LAK on r²SCAN geometries gives an O atom (bonded to 1 In and 2 Ga at 1.84 to 2.25 Å) in low-density amorphous InGaZnO4 (4.75 g/cm³) (quenched structure 3, no defects) (remark: such values missed their lab check; a learned potential made the glass) a ¹⁷O quadrupolar coupling constant C_Q of 4.92 MHz.